Simulation summary

[r²SCAN] a-InGaZnO4, H atom (of a hydroxyl; nearest O at 0.969 and 2.42 Å; its O has Ga at 2.11 Å (which has 5 O), Zn at 2.11 Å (6 O), In at 2.19 Å (5 O)) at interstitial H (charge +1; as a hydroxyl; nearest metals Ga at 2.6 Å, In at 2.6 Å, Zn at 2.6 Å, Zn at 2.9 Å and Ga at 3.2 Å) (remark: such values missed their lab check, which had only other elements; a learned potential made the glass; includes a lasting rearrangement of the glass): C_Q(²H) = 0.290 MHz, electric field gradient asymmetry parameter = 0.04